Computed values

At the r²SCAN+rVV10 level, the etch step (*O)3SiF + CH3F(g) → (*O)2SiF2 + *OCH3 (CH3F breaking the Si-O back bond) on a-SiO2 surface at a coverage of 4.1 F nm⁻² (Si site with initial bond lengths Si-F 1.56 Å and Si-O 1.61, 1.62, 1.64 Å, breaking the 1.61 Å bond, 1.45 nm² cell) (remark: one patch of a glass that a learned potential made; one site of one small amorphous model; the surface is metastable, as it has a lower form) shows a zero-point correction to the adsorption energy before reaction of 0.04 eV.

According to r²SCAN+rVV10, the etch step (*Ge)2(*GeBr)GeBr + MeOH(g) → (*Ge)2(*GeBr)Ge(OCH3) + HBr(g) (MeOH replacing Br) on (2×1) Ge(100) with one bromine atom chemisorbed on each atom of the surface dimers (1.28 nm² surface cell) has a zero-point correction to the adsorption energy before reaction of 0.01 eV and a zero-point correction to the reaction energy (from the separated reactants to the separated products) of -0.11 eV.